Calculated properties

formula	method	remark	distance to the nearest Ag atom (at the easiest hop's saddle) [Å]	height above the clean surface's outermost atom (at the easiest hop's saddle) [Å]	Bader charge (at the easiest hop's saddle) [e]	magnitude of its Hirshfeld spin moment (at the easiest hop's saddle) [μB]
individual copper adatom on a two-monolayer pseudomorphic silver film on Ru(0001)	r2SCAN+rVV10	the added element's arrangement is assumed	2.52	1.93	0.10	0.00
a single Nb adatom on Ag(111)	r2SCAN+rVV10	-	2.73	2.11	0.55	3.50